Calculated properties

elementary step HCOOH(ads) → COOH(ads) + H(ads) on Mo(110) at a toluene precoverage of 1.1 nm⁻², slab area 1.75 × 10⁻¹⁴ cm² per cell by harmonic transition-state theory on RPBE//rev-vdW-DF2 (remark: the barrier may be too high, as the path starts above the reactants' lowest state; any barrier to entering the layer is left out) -> log10 of the unblocked reaction probability per gas-surface encounter at 300 °C (no blocking by the layer) -0.3
*RuCl₂(CO)₃ → *RuCl(CO)₃ + *Cl on Ru(0001) predosed with silicon to 11.8 atoms nm⁻², 1.02 nm² cell by harmonic transition-state theory on optB88-vdW//rev-vdW-DF2 (remark: the same calculation in rev-vdW-DF2 missed its lab check on clean surfaces' barriers; the layer has a lower arrangement that the search missed; an earlier saddle may be higher; may be too fast, as any rise to the separated fragments isn't counted) -> log10 of the reaction probability per gas-surface collision at 300 °C 0.0
Rh(acac)(CO)<sub>2</sub>(a) → Rh(CH<sub>3</sub>C(O)CHC(CH<sub>2</sub>)O)(CO)<sub>2</sub>(a) + H(a) over Rh(211) with 11.2 nm⁻² of preadsorbed B, 1.78 nm² cell, acac: acetylacetonate by harmonic transition-state theory on r2SCAN+rVV10//rev-vdW-DF2 (remark: the same calculation in rev-vdW-DF2 missed its lab check on clean surfaces' barriers; the slab's lower magnetic state isn't used; may be too fast, as any rise to the separated fragments isn't counted) -> log10 of the reaction probability per gas-surface collision at 300 °C 0.0
CH<sub>3</sub>CH<sub>2</sub>I* → CH<sub>3</sub>CHI* + H* on Ir(111) already carrying 11.6 × 10¹⁴ F adatoms/cm², slab area 1.03 × 10⁻¹⁴ cm² per cell by harmonic transition-state theory on RPBE//rev-vdW-DF2 (remark: any barrier to entering the layer is left out) -> log10 of the unblocked reaction probability per gas-surface encounter at 300 °C (no blocking by the layer) -5.3
the reaction Sc(Me-amd)Cp2* → Sc(cyclo[CCHCHCHCH])(Me-amd)(Cp)* + H* on Al/Sc-terminated Al3Sc(111) precovered with 10.3 Sc per nm², 2.03 nm² cell, Me-amd: N,N'-dimethylacetamidinate by harmonic transition-state theory on r2SCAN+rVV10//rev-vdW-DF2 (remark: the same calculation in rev-vdW-DF2 missed its lab check on clean surfaces' barriers; the barrier may be far too high, as the path may not begin at the reactant's lowest pose; the surface itself rearranges; the program warned about an electronic state; the barrier may be far too high, as the top wasn't joined to the reactant; no saddle, as the path falls straight to the products; may be too fast, as any rise to the separated fragments isn't counted) -> log10 of the reaction probability per gas-surface collision at 300 °C 0.0